Computed values

Task: estimate the HISS result for CdYZn4 in P6/mmm (on the lattice of MgYZn4).
Answer: calculated Eg 0.00 eV

Q: What does HSE06 give for LiCdSeCl in R3m (constrained to the LiMgSeCl lattice)?
A: The calculated Eg is 2.64 eV.

Q: What does PBEsol give for Mg2SnPbS2Se2 in Cm?
A: The calculated Eg is 0.86 eV.

Q: What does DSH give for Rb2InBiI6 in R3?
A: The calculated Eg is 1.32 eV.

Task: estimate the AM05 result for Cd2Zn3Te5 in I-4m2 (+1.2% shear, axes [100] and [001]).
Answer: calculated Eg 0.96 eV
In experiments on Cd0.4Zn0.6Te (alloy, zinc blende, F-43m), the optical gap is 1.7 eV (film, direct; thermally evaporated, annealed at 400 C in Ar, UV-VIS-NIR spectroscopy).

Q: What does PBEsol give for BaRaSe2 in P4/mmm (superlattice, 1/1 stacking)?
A: The calculated Eg is 1.92 eV.

Q: What does HSEsol give for Au3Pd2In in P-6m2?
A: The calculated Eg is 0.00 eV.

Task: estimate the HSE06 result for ZnAlSbS in R3m.
Answer: calculated Eg 0.65 eV

Task: estimate the HSE06 result for Cu3Ge in P4/mmm (constrained to the Pd3Ge lattice).
Answer: calculated Eg 0.00 eV

Task: estimate the PBEsol+DMFT result for HfTiZrPd in P4mm.
Answer: calculated Eg 0.00 eV

Task: estimate the PBEsol result for TiAuIn in F-43m (constrained to the HfAuIn lattice).
Answer: calculated Eg 0.40 eV

Task: estimate the r2SCAN+SOC result for Cu2IrZn in P4/mmm.
Answer: calculated Eg 0.00 eV

Task: estimate the BEEF-vdW result for Y2CBr2 in R-3m (+3.6% shear strain between [11-20] and [0001]).
Answer: calculated Eg 0.96 eV

Task: estimate the HISS result for Ag2FeBr4 in Cmmm (remark: doubtful: the cells may be in different spin or electronic states, so their differences needn't come from the stated change).
Answer: calculated Eg 3.02 eV

Q: What does r2SCAN give for In4Co4BiSb3 in P-43m (+1% strain applied along the [110] axis)?
A: The calculated Eg is 0.00 eV.

Task: estimate the r2SCAN+SOC result for NaBaNb2O6 in P4/mmm.
Answer: calculated Eg 0.00 eV

Task: estimate the HSE06+D3(BJ) result for TaWSe3S in Pm (+1.5% biaxial strain in the (001) plane).
Answer: calculated Eg 0.00 eV

Q: What does HSE06 give for ZnAgIn2Al6 in Amm2?
A: The calculated Eg is 0.00 eV.

Task: estimate the HSE06 result for delafossite CuInO2 in R-3m (-0.75% strain applied along the [11-20] axis).
Answer: calculated Eg 1.71 eV

Q: What does HSE06 give for Rb3Ag3Sb2 in R-3m?
A: The calculated Eg is 1.80 eV.

Q: What does mBEEF give for BeCdO2 in I-42d?
A: The calculated Eg is 1.99 eV.

Task: estimate the HISS result for Pb2MgSnSe4 in P2/m (+2.25% strain applied along the [010] axis).
Answer: calculated Eg 0.24 eV

Task: estimate the HISS result for GaSH in P1.
Answer: calculated Eg 3.44 eV

Q: What does r2SCAN give for CoIr3Sb4Te4 in R3 (biaxial ε∥ = -1.2%, (0001) plane)?
A: The calculated Eg is 0.72 eV.

Task: estimate the HSE06 result for Ga3AlAsBi3 in Pmm2.
Answer: calculated Eg 0.00 eV

Q: What does HSEsol give for SiC in P3m1 (biaxial ε∥ = +3%, (11-20) plane)?
A: The calculated Eg is 2.28 eV.
In experiments on unstrained SiC (4H, P63mc), the band gap is 3.26 eV (below 5 K).

Task: estimate the DD-RSH-CAM result for InCl in Cmcm (biaxial ε∥ = -0.75%, (001) plane).
Answer: calculated Eg 1.93 eV

Task: estimate the r2SCAN0 result for InAl4P5 in I-4.
Answer: calculated Eg 3.20 eV

Q: What does HSE12s give for CuAlTe2 in R-3m?
A: The calculated Eg is 0.00 eV.
Experiment gives CuAlTe2 (chalcopyrite, I-42d) a band gap of 2.06 eV (300 K).

Task: estimate the rMS-RPBEl result for BaSbAs in Amm2 (external pressure of 4.5 GPa).
Answer: calculated Eg 0.00 eV

Q: What does r2SCAN0 give for Hg4SSe2Te in Pmm2?
A: The calculated Eg is 0.64 eV.

Q: What does HSE06 give for Zn2C in P63/mmc (constrained to the Al2C lattice)?
A: The calculated Eg is 0.00 eV.